DFT results

compound & space group & case & theory & remark & result \\
\hline
CrSI & Pmmn & - & v2-sregTM & - & calculated band gap 0.70 eV \\
Tm$_{2}$PdPtAs$_{2}$ & No. 115 & - & PET-OMat-S (machine-learned potential) & - & mean atomic volume 21.3 Å³ per atom \\
Mo$_{3}$MnSn$_{2}$C$_{2}$ & No. 156 & - & DFT-r2SCAN & - & magnetization M 0.34 μB per atom \\
Al2PAs & Pmn21 & +1.2% uniaxial strain along [010] & DFT-PBEsol & without LO-TO splitting & highest Γ-point phonon frequency 436 cm^-1 \\